Simulation summary

We ran r²SCAN+rVV10 on PbSnGe₂F₈ (P1) (remark: doubtful: the cell and its end members may not have kept one structure) and found that its ΔE_mix vs. P21 SnGeF₄ and P21 PbGeF₄ is -0.210 meV/atom.